LDA gives trigonal Sn2Mo2S7Se in P3m1 a density of states N(E) averaged over approximately E_F ± 0.4 eV of 0.206 states/eV per atom. r²SCAN predicts that trigonal MgCd2SSe2 in P-3m1 has a V/N of 21.3 Å3/atom. EAM (force field) predicts that FeCoNi2 in R-3m has a shear modulus (VRH average) of 62.32 GPa, an aggregate Young's modulus Y (VRH) of 165.4 GPa, an elastic tensor component C11 of 283.1 GPa, an elastic tensor component C12 of 114.9 GPa, an elastic tensor component C13 of 83.05 GPa and an elastic tensor component C33 of 304.6 GPa. PET-OMat-S (machine-learned potential) predicts that tetragonal LaTiO2S in P4/mmm has a V/N of 15.4 Å3/atom.